We ran r2SCAN+D3(BJ) on PtVTe3S (P3m1) and found that its density of electronic states g(E) within roughly 0.2 eV on either side of the Fermi level is 0.468 states/eV per atom, its spin polarization P close to the Fermi level is 43.89 %, its Voigt–Reuss–Hill shear modulus is 22.26 GPa, its VRH Young's modulus is 57.70 GPa, its elastic tensor component C11 is 109.7 GPa and its elastic tensor component C12 is 47.72 GPa. We ran DFT-HSE06 on Cu3Ir4Ga2 (P-3m1) and found that its density of electronic states g(E) within roughly 0.2 eV on either side of the Fermi level is 0.458 states/eV per atom. When FeCo4Mn (P6/mmm) (+2.4% uniaxial strain along [0001], other dimensions held) is calculated with OFR2 (remark: doubtful), the density of electronic states g(E) within roughly 0.2 eV on either side of the Fermi level is 0.866 states/eV per atom, the spin polarization P close to the Fermi level is -46.36 % and the largest atomic spin magnetic moment is 3.320 μB. We ran DFT-r2SCAN on Y2CuTe (R3m) (on the lattice of Y2PdTe) and found that its density of electronic states g(E) within roughly 0.2 eV on either side of the Fermi level is 0.757 states/eV per atom, its average band velocity magnitude at E_F is 2.942 10⁵ m/s, its directionally averaged bare plasma frequency is 3.000 eV, its Drude plasma frequency for light polarized in the basal plane is 2.841 eV, its Drude plasma energy ħω_p along the c axis is 3.295 eV and its ρ_0λ averaged over transport directions is 19.49 10⁻¹⁶ Ω m².